Simulation summary

formula & space group & case & method & remark & result \\
\hline
HfO$_{2}$ (hafnium oxide) & Pca2$_{1}$ & interstitial Au atom, with the pure elements as reservoirs & r2SCAN with HSE06 band edges & a lower state may be missing; not checked against measurements & midgap formation energy 7.47 eV; energetically most favorable charge state, Fermi level halfway between VBM and CBM 1 e \\
cristobalite-like GeSe2 & I-42d & La on Ge's site, with the pure elements as reservoirs & rev-vdW-DF2 with HSE06 band edges & not converged with the cell's size; not checked against measurements & midgap formation energy -2.37 eV; energetically most favorable charge state, Fermi level halfway between VBM and CBM -1 e \\
Pb2ZrTiO6 & R3m & interstitial W, with the pure elements as reservoirs & HSE06 & a lower state may be missing; an unsure finite-size correction; a hybrid suits this metal reservoir poorly; not checked against measurements & midgap formation energy 1.86 eV; energetically most favorable charge state, Fermi level halfway between VBM and CBM 6 e; defect formation energy of the +6 charge state for E$_{F}$ at the valence band edge -9.92 eV \\
rutile magnesium fluoride & - & interstitial Cu atom, with the pure elements as reservoirs & rev-vdW-DF2 with HSE06 band edges & a lower state may be missing; not checked against measurements & midgap formation energy 3.38 eV; energetically most favorable charge state, Fermi level halfway between VBM and CBM 1 e \\
ZnInGaO$_{4}$ (indium gallium zinc oxide) & R3m & Cd on the Ga site, with the pure elements as reservoirs & HSE06 & not checked against measurements & midgap formation energy 3.90 eV; energetically most favorable charge state, Fermi level halfway between VBM and CBM -1 e; defect formation energy of the 0 charge state for E$_{F}$ at the valence band edge 4.58 eV; defect formation energy of the -1 charge state for E$_{F}$ at the valence band edge 5.42 eV \\
HfZrO$_{4}$ (HZO) & Cmmm & Au on the Hf site, with the pure elements as reservoirs & rev-vdW-DF2 with HSE06 band edges & not checked against measurements & midgap formation energy 11.08 eV; energetically most favorable charge state, Fermi level halfway between VBM and CBM -1 e \\
ZnTe & F-43m & Mg on Zn's site, with the pure elements as reservoirs & r2SCAN+rVV10 with HSE06 band edges & not checked against measurements & midgap formation energy -0.83 eV; energetically most favorable charge state, Fermi level halfway between VBM and CBM 0.00 e \\
ScAl$_{7}$N$_{8}$ & Cm & interstitial Ta atom, an ordered alloy, with the pure elements as reservoirs & r2SCAN with HSE06 band edges & a lower state may be missing; an unsure finite-size correction; not checked against measurements & midgap formation energy 7.26 eV; energetically most favorable charge state, Fermi level halfway between VBM and CBM 3 e \\
zinc-blende cadmium sulfide & F$\bar{4}$3m & interstitial Mg atom, with the pure elements as reservoirs & r2SCAN with HSE06 band edges & a lower state may be missing; not checked against measurements & midgap formation energy -1.50 eV; energetically most favorable charge state, Fermi level halfway between VBM and CBM 2 e \\
alpha-Ga2O3 & R-3c & Ag on Ga's site, with the pure elements as reservoirs & rev-vdW-DF2 with HSE06 band edges & not checked against measurements & midgap formation energy 6.12 eV; energetically most favorable charge state, Fermi level halfway between VBM and CBM 0.00 e \\
rutile titanium dioxide & - & Al on the Ti site, with the pure elements as reservoirs & HSE06 & a hybrid suits this metal reservoir poorly; not checked against measurements & midgap formation energy 1.79 eV; energetically most favorable charge state, Fermi level halfway between VBM and CBM -1 e; defect formation energy of the -1 charge state for E$_{F}$ at the valence band edge 3.49 eV \\
c-indium oxide & - & Ce on the In site, on the 24d site with 6 O neighbours at a mean 2.19 Å, with the pure elements as reservoirs & r2SCAN with HSE06 band edges & not checked against measurements & midgap formation energy -5.66 eV; energetically most favorable charge state, Fermi level halfway between VBM and CBM 1 e \\